Simulation summary

Task: estimate the r²SCAN result for Pb on the Sb site in La₃Co₃Sb (P6₃/m, no. 176) (1-in-4 replacement) (remark: doubtful: the cells may differ in a second way, such as a distortion that only some of them made, so their differences needn't come from the stated change).
Answer: mean density of states in a window of roughly ±0.4 eV centred on E_F 0.849 states/eV per atom, spin polarization around the Fermi energy -36.46 %, net μ_spin per cell 11.07 Bohr magnetons and maximum local spin moment 1.688 Bohr magnetons

Task: estimate the HSE06 result for a neutral native La interstitial in La₂TiIr₄Ge₃ (P4̄m2, no. 115) (30-atom supercell) (remark: doubtful: the average over energy may be far from the value at the Fermi level itself, and can even change the other way).
Answer: mean density of states in a window of roughly ±0.4 eV centred on E_F 0.406 states/eV per atom